Simulation summary

We ran B3LYP-D4/C-PCM with 12 explicit outer waters on the aqueous [Sr(C₂H₄O₇P₂)(H₂O)₅]²⁻ ion (square antiprismatic, singlet, ligand bound by 1 alcohol OH and 2 phosphoryl O, protonated at coordinated alcohol O; ligand, in any protonation state: 1-hydroxyethane-1,1-diphosphonate) and found that its average bond distance between Sr and the phosphoryl O of the ligand is 2.604 Å, its mean bond length from Sr to the ligand's alcohol OH is 2.628 Å, its average strontium–water bond length is 2.667 Å, its nHB donated to outer-shell waters is 5 and its number of hydrogen bonds donated to the solute by outer-shell water molecules is 14.